Calculated properties

With RPBE//r²SCAN+rVV10, we obtain for the etch step (*N)2(*NH)SiF + HF(g) + NH3(g) → (*N)(*NH)SiF2 + *NH + NH3(g) (HF breaking the Si-N back bond (to *N), with NH3 as the proton's relay) on (0001) surface of β-Si3N4 with 6.0 NH2 nm⁻² and 6.0 NH nm⁻² (1.50 nm² cell) (remark: r2SCAN+rVV10 missed its lab check on barriers; a higher saddle may lie on the way; the saddle covers only a later part of the step) an E(TS) − E(adsorbed state) of 1.39 eV and an E_TS − E_separated reactants of 0.93 eV.
Calculations on the etch step CH3F(g) → CH3 (on 1 Si) + F (on 1 Si) (CH3F breaking its C-F bond) on bare silicon (111) surface, 2×2 adatom–rest-atom reconstruction (1.54 nm² cell) with rev-vdW-DF2//r²SCAN+rVV10 (remark: not checked against measurements) yield an E(TS) − E(adsorbed state) of 0.61 eV, an E_TS − E_separated reactants of 0.35 eV, an E_a,rev of 3.94 eV and a max_(i<j) (E_j − E_i) along the reaction path of 0.61 eV.
With r²SCAN+rVV10, we obtain for the reaction SiCl2* → SiCl* + Cl* (decomposition of an adsorbed fragment; the group's Cl moves to a surface Ge atom that is two bonds from its site) bridging the two atoms of one dimer (Ge and Ge) on Ge(001)-(2×1) with no spectator adsorbates around the reaction site (2.56 nm² cell) (remark: this method missed its lab check on barriers) an E_a of 0.85 eV and a reverse reaction barrier of 0.53 eV.
Calculations on the reaction O-Sn(OMe)3* + NH3 → O-Sn(NH2)(OMe)2* + MeOH (co-reactant's ligand exchange; following O-H* + Sn(OMe)4 → O-Sn(OMe)3* + MeOH; the grafted Sn is bonded to one O and one OH of the surface) on α-cristobalite SiO2(101) at a hydroxyl coverage of 4.9 nm⁻² (one OH per silanol Si) (1.63 nm² cell) with HSE06-D3(BJ)//r²SCAN+rVV10 with a ωB97M-V cluster correction (remark: r2SCAN+rVV10 missed its lab check on barriers) yield an E_act (adsorbed reactants → TS) of 0.79 eV, a barrier height measured from the separated reactants of -0.33 eV, an E(TS) − E(adsorbed products) of 0.13 eV and an overall energy barrier including desorption (largest rise from any state to a subsequent one) of 1.55 eV.